crystal	system	method	remark	Ga 1s binding energy shift in the initial-state approximation, relative to the Ga mean in the pristine film [eV]	defect-induced initial-state shift in the Ga 1s binding energy of the same atom [eV]
melt-quenched amorphous InGaZnO<sub>4</sub> (quench rate 3 K/ps)	Ga atom (bonded to 4 O; 3.95 Å from the defect) at an O vacancy (charge +2; the missing O was bonded to 2 In, 1 Ga and 1 Zn; nearest metals In at 2.3 Å, Zn at 2.4 Å, In at 2.4 Å, Ga at 2.7 Å and Zn at 3.2 Å)	r²SCAN	not checked against measurements; a learned potential made the glass; without the cell's charged background, about 0.2 eV higher per unit of positive charge; with the core hole its sign may differ	0.01	0.02